Simulation summary

monoclinic ZrO2 in P21/c, Ge on Zr's site next to Ti on Zr's site, charge +1, spin 1/2, about C1 symmetry, nucleus: Ge with 5 O at 1.86 to 1.97 Å, part of the defect, 2.82 Å from the atom with the most spin by r2SCAN on HSE06 geometries (remark: a lower, rearranged state exists) => C_Q(⁷³Ge) -24.1 MHz, integrated spin magnetization in the atom's Voronoi volume -0.005 electrons
clean (100) surface of TiN, surface Ti atom (bonded to 5 N, and to Br of the adsorbate; level with the adsorbate-free surface's top heavy atom; one of 4 alike) beside intact adsorbed TiBr4, coverage 0.86 per nm² by RPBE ΔSCF on r2SCAN+rVV10 geometries (remark: its lab check passed, but had no case like this; its calibration, in a metal, may not carry over) => E_B(Ti 2p3/2) (E_F = 0, calibrated to one experimental line) 454.86 eV
Si, Bi_Si-Si_i complex, charge 0, spin 1/2, about Cs symmetry, nucleus: Si with 3 Si at 2.29 to 2.34 Å and 1 Bi at 2.53 Å, part of the defect, 2.53 Å from the atom with the most spin by HSE06 => integrated spin magnetization in the atom's Voronoi volume 0.006 electrons, s-orbital spin population in the atom's PAW sphere -0.001 electrons, l = 1 component of the spin population in the atom's PAW sphere -0.002 electrons, integrated d spin density inside the atomic PAW sphere 0.002 electrons
amorphous-phase In2O3, O atom (neighbours In at 2.10 Å (which has 6 O), In at 2.11 Å (6 O), In at 2.23 Å (6 O), In at 2.32 Å (6 O)), defect-free, quenched sample 5, 1 eV broadening, energy scale calibrated to ZnO's measured peak by r2SCAN with half a core hole (remark: not checked against measurements; a learned potential made the glass) => peak absorption cross section at the oxygen K edge (1st peak out of 2) 0.96 Mb, peak absorption cross section at the oxygen K edge (2nd peak out of 2) 1.22 Mb